First-principles data

With HSE06, we obtain for the complex formed by a vacancy on the oxygen sublattice and a vacancy on the tin sublattice (V<sub>O</sub>–V<sub>Sn</sub>) in rutile tin dioxide in P4<sub>2</sub>/mnm (remark: v_O–v_Sn can rearrange into a lower defect) a net spin moment at charge -1 of 1 μ_B and a net spin moment at charge -2 of 0 μ_B.

With DD-RSH-CAM, we obtain for silicon replacing aluminum (Si<sub>Al</sub>) in Ca<sub>3</sub>Al<sub>2</sub>As<sub>4</sub> in C2/c a (+1/0) level relative to the valence band maximum of 1.48 eV, a (+1/0) level's depth below the conduction band minimum of 0.39 eV, a (0/-1) level relative to the valence band maximum of 1.53 eV and a (0/-1) level's depth below the conduction band minimum of 0.34 eV.

With r²SCAN, we obtain for the (100) facet of Hf<sub>4</sub>BN<sub>3</sub> in Pm-3m (Hf<sub>2</sub>BN-terminated, with Hf<sub>2</sub>N<sub>2</sub> beneath) an electron work function of 3.5 eV.

With r²SCAN, we obtain for the (100) facet of Sr<sub>2</sub>Sn in Pnma (Sr-terminated, with Sr beneath) an E<sub>surf</sub> of 0.7 J/m^2.

Calculations on oxygen replacing selenium (O<sub>Se</sub>) in ullmannite-type IrSbSe (optimal growth conditions for forming the defect) with r2SCAN with HSE06 band edges yield a formation energy (charge 0, Fermi level at VBM) of 1.59 eV.

With r2SCAN+rVV10, we obtain for the (130) facet of Rb<sub>2</sub>SiAs<sub>2</sub> in Ibam (Rb-terminated, with As and As beneath) an onset of empty surface states below the bulk CB edge of 0.17 eV and an isotropic surface stress f (tensile positive) of 0.2 N/m.

With r²SCAN, we obtain for the (001) facet of rorisite (calcium fluorochloride) in P4/nmm (Cl-terminated, with Ca beneath, from the bulk band edges) an ionisation energy of 8.4 eV.

With PBE0, we obtain for the complex formed by scandium replacing hafnium and the lithium interstitial (Sc<sub>Hf</sub>–Li<sub>i</sub>) in monoclinic hafnium oxide a (+1/0) level relative to the valence band maximum of 0.70 eV.

With HSE06, we obtain for the aluminum interstitial (Al<sub>i</sub>) in anatase titanium dioxide in I4<sub>1</sub>/amd (remark: further charges may be stable) a (+3/+2) level relative to the valence band maximum of 3.64 eV, a (+3/+2) level's depth below the conduction band minimum of 0.04 eV, a (+2/+1) level relative to the valence band maximum of 3.66 eV, a (+2/+1) level's depth below the conduction band minimum of 0.02 eV, a (+1/0) level relative to the valence band maximum of 3.68 eV and a (+1/0) level's depth below the conduction band minimum of 0.00 eV.

Calculations on the Cu_Sr–Sr_Cu double antisite in Sr<sub>3</sub>Cu<sub>2</sub>O<sub>5</sub> in Immm (charge: 0) with r²SCAN yield a swap energy ΔE<sub>swap</sub> for two nearby atoms of 3.70 eV.

Calculations on Cl on S's site in Ag4P2S7 in C2/c (site 8f at 0.0 0.37 0.6) with HSE06 yield a (+1/-1) level relative to the valence band maximum of 1.57 eV and a (+1/-1) level's depth below the conduction band minimum of 1.33 eV.

Calculations on nitrogen replacing phosphorus (N<sub>P</sub>) in SrCaP<sub>2</sub> in P-62m (Wyckoff position 4h (1/3, 2/3, 0.31)) with r2SCAN+rVV10 with HSE06 band edges (remark: further charges may be stable) yield a (+1/0) level relative to the valence band maximum of 0.29 eV and a (+1/0) level's depth below the conduction band minimum of 0.85 eV.

Calculations on the complex formed by lithium replacing aluminum and lithium replacing aluminum (Li<sub>Al</sub>–Li<sub>Al</sub>) in 2H-aluminum nitride with PBE0 (remark: Li_Al–Li_Al(-4) may not be converged; Li_Al–Li_Al can rearrange into a lower defect) yield a pairing energy (Li<sub>Al</sub>′′ + Li<sub>Al</sub>′′ -> (Li<sub>Al</sub>–Li<sub>Al</sub>)′′′′, isolated defects minus complex) of -2.31 eV.

Calculations on the (101) facet of alpha-lanthanum sulfide (terminated by La (out of LaS), with S (out of LaS) and S beneath) with r2SCAN+rVV10 yield an E<sub>surf</sub> of 0.8 J/m^2.

Calculations on the (001) facet of DyMoO<sub>4</sub>Cl in C2/m (O-terminated, with Mo beneath, from the bulk band edges) with r²SCAN (remark: 4f levels left out) yield an electron affinity of 5.2 eV.

Calculations on carbon replacing nitrogen (C<sub>N</sub>) in Mg<sub>3</sub>MoN<sub>4</sub> in Pmn2<sub>1</sub> (4b site (0.23, 0.68, 0.6), in equilibrium with the compound's decomposition products) with r2SCAN with HSE06 band edges yield a formation energy (charge +1, Fermi level at VBM) of 2.29 eV, a formation energy (charge 0, Fermi level at VBM) of 3.27 eV and a formation energy (charge -1, Fermi level at VBM) of 4.99 eV.

Calculations on a vacancy on the oxygen sublattice (V<sub>O</sub>) in Ga<sub>7</sub>AlO<sub>12</sub> in P-1 (Wyckoff 2i, at 0.45 0.22 0.44 in direct coordinates) with r2SCAN with HSE06 band edges (remark: further charges may be stable) yield a 300 K emission peak width (FWHM) for capture of a VBM hole by the 0 charge state of 0.69 eV.

Calculations on a neutral vacancy on the strontium sublattice (V<sub>Sr</sub>) in SrMnSbF in P4/nmm (Sr-rich growth conditions) with r²SCAN yield a formation energy before relaxation of 5.55 eV and a ΔM<sub>tot</sub> of 0.0 μ_B.

Calculations on the Ca_Y–Y_Ca double antisite in CaY<sub>2</sub>O<sub>4</sub> in Fd-3m (charge: 0) with r²SCAN yield a swap energy ΔE<sub>swap</sub> for two nearby atoms of 0.48 eV.

Calculations on beryllium replacing boron (Be<sub>B</sub>) in CaSi(BO<sub>3</sub>)<sub>2</sub> in R-3 (optimal growth conditions for forming the defect) with r2SCAN with HSE06 band edges (remark: further charges may be stable) yield a formation energy (charge +2, Fermi level at VBM) of 0.98 eV, a formation energy (charge +1, Fermi level at VBM) of 1.61 eV, a formation energy (charge 0, Fermi level at VBM) of 2.06 eV and a formation energy (charge -1, Fermi level at VBM) of 4.29 eV.

Calculations on the (100) surface of SrRuO3 in C2/m (ending in O over Sr) with r²SCAN yield an isotropic surface stress f (tensile positive) of -0.1 N/m.

With r²SCAN, we obtain for the (201) facet of SnNb<sub>5</sub>Se<sub>8</sub> in C2/m (terminated by a half layer of Sn, with Se beneath) an electron work function of 4.2 eV.

Calculations on K on Ra's site in Ra2SrSe3 in P-3m1 with r2SCAN+rVV10 with HSE06 band edges (remark: further charges may be stable) yield a PL FWHM (300 K, electron capture, initial charge 0) of 0.37 eV.

Calculations on the complex formed by titanium replacing silicon and a vacancy on the silicon sublattice (Ti<sub>Si</sub>–V<sub>Si</sub>) in 4H-silicon carbide in P6<sub>3</sub>mc with r²SCAN (remark: Ti_Si–v_Si(-1) can rearrange into a lower defect; Ti_Si–v_Si can rearrange into a lower defect) yield a (-1/-2) level relative to the valence band maximum of 1.76 eV.